DFT results

compound  space group  method  AFQMC cohesive energy [eV per atom]  ratio of the correlation contribution to the total cohesive energy [%]
cubic RbNa2P  Fm-3m  AFQMC on cohesion (with the RPA's size correction)  1.98  57.8
wolframite-type scandium niobate  P2/c  AFQMC on cohesion (with the RPA's size correction)  7.032  36